DFT results

[HSE06] monoclinic Y₂AlInO₆ (Cm), (100) in-plane biaxial strain of -2% (remark: without LO-TO splitting): highest phonon wavenumber at q = 0 (without LO–TO splitting) = 775 1/cm
[PET-MAD-S 1.6 (machine-learned potential)] hexagonal V₄ZnCuC₂ (P6̄m2): Voigt–Reuss–Hill shear modulus = 88.64 GPa, Young's modulus (Voigt–Reuss–Hill average) = 223.8 GPa, c11 = 304.1 GPa, c12 = 87.37 GPa, c13 = 89.42 GPa, c33 = 275.3 GPa
[GGA-PBEsol] monoclinic GaB₃As₃Sb (Cm): shear sound speed (polycrystalline) = 3.167 km s⁻¹, elastic-constant Debye temperature T_D = 410.7 K
[PBEsol+DMFT] triclinic TaMo₅ (P1̄): maximum long-time d-shell magnetic moment in the paramagnetic phase = 0.070 μ_B, largest instantaneous d-shell magnetic moment = 1.748 μ_B, quasiparticle mass renormalization = 1.082
[N12] LaRhF6 (R-3) (remark: doubtful): effective mass of electrons = 2.86 m₀
[r2SCAN+rVV10] monoclinic Ge₂TeSe₄S₂ (C2): density of electronic states g(E) within roughly 0.2 eV on either side of the Fermi level = 0.077 states/eV per atom
[rev-vdW-DF2] rhombohedral Ge₂Bi₂Se₅ (R3m): V/N = 28 Å³/atom
[r²SCAN] monoclinic ScInAl₂N₄ (Cm): effective mass of electrons = 0.64 m₀
[PET-OMat-S (machine-learned potential)] Rb2HfBr6 (I4/m): Voigt–Reuss–Hill shear modulus = 2.76 GPa, Young's modulus (Voigt–Reuss–Hill average) = 7.33 GPa, c11 = 13.09 GPa, c12 = 3.93 GPa, c13 = 5.79 GPa, c33 = 8.28 GPa
[vdW-DF2] tetragonal AcCuOTe (P4/nmm): V/N = 24 Å³/atom
[optB88-vdW] hexagonal SrMg₂Ag₃ (P6/mmm): density of electronic states g(E) within roughly 0.2 eV on either side of the Fermi level = 0.384 states/eV per atom
[r²SCAN] trigonal SrTlO₆I (P312) (remark: without LO-TO splitting): highest phonon wavenumber at q = 0 (without LO–TO splitting) = 692 1/cm